Q: What does PBEsol give for BaAgBi in P63/mmc (+3% biaxial strain in the (11-20) plane, other dimensions held)?
A: The E_strained − E_unstrained is 14.16 meV atom⁻¹ and the mean in-plane stress (negative in compression) is 2.320 GPa.

Q: What does PBEsol give for In5GaAl2N2P6 in Cm (+2% uniaxial strain along [001])?
A: The E_strained − E_unstrained is 2.675 meV atom⁻¹ and the uniaxial stress (tension positive) is 2.115 GPa.

Q: What does PET-MAD-S 1.6 (machine-learned potential) give for Cr6Al2GaB6 in C2/m (+3% biaxial strain in the (100) plane, other dimensions held)?
A: The E_strained − E_unstrained is 24.78 meV atom⁻¹ and the mean in-plane stress (negative in compression) is 13.29 GPa.

Task: estimate the CHGNet 0.3.0 (machine-learned potential) result for Mg2Ni10As3P in C2 (+3% biaxial strain in the (010) plane).
Answer: E_strained − E_unstrained 7.663 meV atom⁻¹ and mean in-plane stress (negative in compression) 2.996 GPa

Task: estimate the r²SCAN+D3(BJ) result for Zr2SnTiTe8 in C2/m (+3% biaxial strain in the (001) plane) (remark: doubtful).
Answer: E_strained − E_unstrained 11.09 meV atom⁻¹

Task: estimate the MACE-MPA-0 (machine-learned potential) result for Cr3Re4 in I4/mmm (+0.75% shear strain between [100] and [001]).
Answer: E_strained − E_unstrained 0.275 meV atom⁻¹ and shear stress 0.872 GPa

Task: estimate the r2SCAN result for K6AsBi in P-6m2 (-1% biaxial strain in the (10-10) plane).
Answer: E_strained − E_unstrained 0.754 meV atom⁻¹ and mean in-plane stress (negative in compression) -0.271 GPa

Task: estimate the MACE-MPA-0 (machine-learned potential) result for CoIn2 in Fddd (-1.5% uniaxial strain along [001]).
Answer: E_strained − E_unstrained 1.858 meV atom⁻¹ and uniaxial stress (tension positive) -2.174 GPa

Q: What does SevenNet-l3i5 (machine-learned potential) give for Cd2SnGeAs4 in I-42m (+3% shear strain between [110] and [001])?
A: The E_strained − E_unstrained is 1.729 meV atom⁻¹ and the shear stress is 0.658 GPa.

Task: estimate the EAM (force field) result for Ag2CuAu9 in C2/m (+1.5% biaxial strain in the (100) plane).
Answer: E_strained − E_unstrained 4.461 meV atom⁻¹ and mean in-plane stress (negative in compression) 2.774 GPa

Q: What does PBEsol give for wurtzite-stannite Ag2HgSnSe4 (+2% uniaxial strain along [001])?
A: The E_strained − E_unstrained is 1.975 meV atom⁻¹ and the uniaxial stress (tension positive) is 1.181 GPa.

Task: estimate the SevenNet-0 (machine-learned potential) result for TiAg6Al5 in Cmmm (+1.5% biaxial strain in the (001) plane).
Answer: E_strained − E_unstrained 1.594 meV atom⁻¹ and mean in-plane stress (negative in compression) 0.961 GPa

Q: What does r2SCAN give for HgSb2SeSCl2 in Cm (-1% biaxial strain in the (100) plane)?
A: The E_strained − E_unstrained is 0.678 meV atom⁻¹ and the mean in-plane stress (negative in compression) is -0.321 GPa.

Task: estimate the PET-MAD-S 1.6 (machine-learned potential) result for TiRh2Al5 in Cm (+1.6% uniaxial strain along [001]).
Answer: E_strained − E_unstrained 0.484 meV atom⁻¹ and uniaxial stress (tension positive) 1.130 GPa

Task: estimate the r²SCAN-L result for Bi2O2Te in I4/mmm (+4.5% shear strain between [100] and [001]).
Answer: E_strained − E_unstrained 2.950 meV atom⁻¹ and shear stress 1.100 GPa

Q: What does PET-OMat-S (machine-learned potential) give for Fe3C in P6322 (-2.25% biaxial strain in the (0001) plane)?
A: The E_strained − E_unstrained is 9.604 meV atom⁻¹ and the mean in-plane stress (negative in compression) is -6.910 GPa.